First-principles data

MVS run on Mn2Ga2Ge (space group P-3m1) finished: net moment = 1.00 μB/atom